DFT results

r2SCAN run on cubic MgNi2Sb (Fm-3m) finished: bulk modulus = 128 GPa
r2SCAN run on hexagonal Au2ZnGa2 (P63/mmc) finished: energy of formation = -0.19 eV/atom
r2SCAN+U run on trigonal SrMn2F6 (P-31m), (10-11) facet finished: surface energy = 0.49 J/m2
r2SCAN+rVV10 run on monoclinic TlCr2Te4 (C2/m) (remark: the magnetic order is undecided) finished: net moment = 0.79 μB/atom